1. BiSeCl in Pnma, #62: r2SCAN+rVV10 shear modulus 14 GPa, Young's modulus 35 GPa
2. Zn<sub>2</sub>NiTa<sub>2</sub>O<sub>8</sub> in C2/c, #15: r2SCAN+U shear modulus 58 GPa, Young's modulus 156 GPa